compound  case  functional  remark  theoretical pre-kick E_gap of the slab [eV]
(001) surface of monoclinic HfO2, bare and reconstructed  recoil ejection of O from the surface, O recoil perpendicular to and away from the surface, site 2.13 Å below the outermost atom, 4 O–Hf surface bonds, cell area 1.06 nm², 0 K  r2SCAN meta-GGA  on a coarse k-mesh that may miss the band edges  4.29